First-principles data

| crystal | space group | case | theory | remark | result |
|---|---|---|---|---|---|
| α-quartz SiO2 | P3221 | Al on Si's site next to S on O's site, charge +1, atom: S with 1 O at 1.79 Å and 1 Si at 2.18 Å, part of the defect | r2SCAN ΔSCF | such values missed their lab check, which had only other elements | S 2p BE shift referenced to the sulfur-on-oxygen defect with charge 0 2.75 eV; initial-state contribution to the S 2p core-level shift relative to substitutional S on the O site in charge state 0 2.85 eV; core-hole screening contribution to the S 2p binding-energy shift with respect to substitutional S_O with charge 0 -0.10 eV |
| reaction MoH5(g) + e⁻ → MoH4⁺(g, rearranged) + H⁻(g) + e⁻ | - | - | CCSD(T)//ωB97X-D3(BJ) | not checked against measurements | thermodynamic energy threshold E_thr at 0 K 9.34 eV |